Calculations on the short-circuited Ru(0001)/Pca2_1-Hf0.5Zr0.5O2(111)/Ru(0001) heterostructure (6 cation monolayers, chemically ordered, hcp Ru epitaxially strained to the film, sharp interfaces, monodomain, P referenced to Fm-3m fluorite, 1/2 ML H added at the top interface (1 ML = one per outermost cation), P pointing up) with TASK on r²SCAN+rVV10 geometries (remark: not checked against measurements) yield a top-interface n-type SBH change from its stoichiometric value of -0.09 eV.
With TASK on r²SCAN+rVV10 geometries, we obtain for a shorted capacitor of polar (Pca21) Hf0.5Zr0.5O2 (001) between W(110) electrodes (8 cation planes thick, ordered alloy, bcc W strained to fit the film, abrupt single-domain model, polarization counted from cubic fluorite, with 1/2 H added for each outermost cation at its top interface, polarized away from the top interface) (remark: not checked against measurements) a top-interface n-type SBH change from its stoichiometric value of 0.23 eV.